Rb₂Ca₂SbBi (P4mm, tetragonal) (-1.5% uniaxial strain parallel to [100]) was studied in PBEsol (remark: doubtful), where its total (electronic + ionic) dielectric constant equals 12.

CaPdP₂O₆ (R3, rhombohedral) was studied in PBEsol (remark: doubtful), where its total (electronic + ionic) dielectric constant equals 6.

chalcopyrite CuBSe₂ (+1% equibiaxial strain in (001)) was studied in r2SCAN, where its total (electronic + ionic) dielectric constant equals 10.

CsB3S5 (P1) was studied in r2SCAN, where its total (electronic + ionic) dielectric constant equals 6.

Within r2SCAN, CdZn₂PBr₃ (Pm, monoclinic) is found to have a total (electronic + ionic) dielectric constant of 8.

Within r2SCAN, SrBi₂ZrO₆ (R3̄, rhombohedral) is found to have a total (electronic + ionic) dielectric constant of 48.

Within PBEsol, Pt₂IBr₃ (P1, triclinic) (-3% (001) biaxial strain, out-of-plane dimension fixed) (remark: doubtful) is found to have a total (electronic + ionic) dielectric constant of 11.

ZnAl₆SiN₈ (P4̄2m, tetragonal) was studied in PBEsol, where its total (electronic + ionic) dielectric constant equals 9.

CsK3RbF5 (Cm) was studied in r2SCAN, where its total (electronic + ionic) dielectric constant equals 7.

Cs3RbMg4Bi4 (I4mm) was studied in PBEsol (remark: doubtful), where its total (electronic + ionic) dielectric constant equals 14.

Sc₂Hf₂O₇ (C2/m, monoclinic) was studied in PBEsol, where its total (electronic + ionic) dielectric constant equals 14.

Within PBEsol, CuBS₂ (P2₁, monoclinic) (remark: doubtful) is found to have a total (electronic + ionic) dielectric constant of 12.